1. TaSe3 [P21/m], (10-1) surface, ending in Se over Se and Se: r²SCAN+rVV10 WF 5.2 eV
2. MnHfSi(001) surface [Pnma], Mn-terminated, with Si beneath: r2SCAN meta-GGA WF 4.1 eV
3. Cu2CdSnSe3S [Cm], Li on Cd's site: r²SCAN with HSE06 band edges acceptor level (0/−) above E_v 0.04 eV, acceptor level (0/−) below E_c 0.70 eV
4. Lu2Ge2O7 [P-1], Al on Ge's site, site 2i at 0.3 0.33 0.73: r²SCAN with HSE06 band edges (remark: further charges may be stable) number of singly occupied orbitals in the 0 charge state 1, number of singly occupied orbitals in the -1 charge state 0.00
5. MnBaSb2 [I4/mmm], neutral antimony vacancy, 4c site (0, 0.5, 0), under Sb-rich conditions: r²SCAN+rVV10 (remark: Another defect let the crystal relax to a form that is 7 meV per atom lower, so the crystal may be unstable, though in a metal so small a gain may come from the sampling of k-points) unrelaxed formation energy E_f 1.16 eV, ΔM_tot 0.0 Bohr magnetons
6. CuAu-I In0.5Al0.5As, arsenic on the aluminum site: r²SCAN+rVV10 with HSE06 band edges number of singly occupied orbitals in the +2 charge state 0.00, number of singly occupied orbitals in the +1 charge state 1, number of singly occupied orbitals in the 0 charge state 0.00
7. Ba3CO3Cl4(010) surface [Pnma], Cl-terminated, with Ba and O beneath: r2SCAN meta-GGA computed surface band gap 4.82 eV
8. ordered Mg0.2Zn0.8S [P3m1], sulfur vacancy, Wyckoff position 1a (0, 0, 0.13): r²SCAN with HSE06 band edges number of singly occupied orbitals in the +2 charge state 0.00, number of singly occupied orbitals in the 0 charge state 0.00, number of singly occupied orbitals in the -1 charge state 1, number of singly occupied orbitals in the -2 charge state 0.00